According to PET-OMat-S (machine-learned potential), orthorhombic CrCoB2 (Amm2) has a bulk modulus K of 282 GPa.

At the RPBE level, trigonal ordered HgSe0.5Te0.5 (P3m1) shows an enthalpy of formation of 0.0 eV/atom.

At the revPBE level, tetragonal Ga3PSb2 (I-4m2) shows a calculated energy band gap of 0.0 eV.

At the DFT (PBEsol) level, InAlPAs (Pmm2) (-1.5% biaxial strain in the (001) plane) shows a lattice parameter a of 4.007 Å, a lattice parameter b of 4.032 Å, a length of lattice vector c of 5.864 Å, a mass density of 4.341 g/cm3, a mean nearest-neighbour distance of 2.439 Å and a shortest As–neighbor distance in the first coordination shell of 2.448 Å.